| Formula | Space group | Case | Method | Energy of formation [eV] |
|---|---|---|---|---|
| Hf<sub>2</sub>SnGeO<sub>8</sub> | P2/m, monoclinic | neutral Ge-on-Hf antisite (Ge<sub>Hf</sub>), 24-atom supercell, elemental reference states | DFT-PBEsol | 5.79 |
| Ag<sub>2</sub>GaGeTe<sub>4</sub> | I-4, tetragonal | neutral Ga vacancy (V<sub>Ga</sub>), 32-atom supercell, elemental reference states | PET-OMat-S (machine-learned potential) | 0.50 |